rhombohedral NaHSe (R3m) | HSE06 | calculated energy band gap: 3.58 eV
MgCd4O5 (I4/m), +2% biaxial strain in the (100) plane, other dimensions held | r²SCAN | calculated energy band gap: 0.44 eV
rhombohedral In2NSb (R3m) | PBEsol | calculated energy band gap: 0.00 eV
hexagonal Ca3Al (P-6m2) | HSE06 | calculated energy band gap: 0.00 eV
Zr2Ti2GeSi (P4mm), +2% biaxial strain in the (001) plane, other dimensions held | HISS | calculated energy band gap: 0.00 eV
Zr3TiO8 (P-43m), -0.8% biaxial strain in the (001) plane | HSE06 | calculated energy band gap: 5.17 eV
Rb2IBrF2 (Cmcm) | rSCAN | calculated energy band gap: 2.21 eV
tetragonal MnZnSe2 (P-4m2) | B1WC | calculated energy band gap: 2.51 eV
trigonal YAgTe2 (P3m1) | HSE06 | calculated energy band gap: 1.78 eV
triclinic ZnTaVO6 (P1) | HSE06 | calculated energy band gap: 4.14 eV
tetragonal VZn2Al (P4/mmm) | OFR2 | calculated energy band gap: 0.00 eV
monoclinic Mg4Pt3AuGa2 (C2) | HISS | calculated energy band gap: 0.00 eV
Fr2CuAgO4 (Amm2), +3% uniaxial strain along [100] | DD-r2SCANH | calculated energy band gap: 3.78 eV
rhombohedral Sr4N2HI (R-3m), lattice parameters set to Ba4N2HI values | PBEsol | calculated energy band gap: 1.57 eV
Mn2AlSi (I4mm) | OFR2 | calculated energy band gap: 0.00 eV
tetragonal AgSc4Zr (P4/mmm), lattice parameters set to MgSc4Zr values | HSE12s | calculated energy band gap: 0.00 eV
rhombohedral MgLa2FeSe6 (R-3) | PBEsol | calculated energy band gap: 0.00 eV
triclinic Fr2AgAu5S4 (P-1) | DD-PBE0 | calculated energy band gap: 2.68 eV
rhombohedral LuCuSe2 (R-3m) | SCAN | calculated energy band gap: 1.86 eV
rhombohedral Ca2LaTaO6 (R-3) | optB88-vdW | calculated energy band gap: 3.75 eV
tetragonal AlGe2Sb (I-42d), lattice parameters set to GaGe2Sb values | GW (G0W0@r2SCAN) | calculated energy band gap: 0.89 eV
trigonal NbTaSi2C4 (P3m1), -0.8% strain applied along the [11-20] axis | r2SCAN+SOC | calculated energy band gap: 0.00 eV
cubic BN (F-43m), +2.4% strain applied along the [001] axis | PBEsol+D3 | calculated energy band gap: 4.10 eV [measured: unstrained BN (β, F-43m): band gap = 6.27 eV (indirect)]
tetragonal Na2Fe2OTe2 (I4/mmm) | PBEsol+SOC | calculated energy band gap: 0.00 eV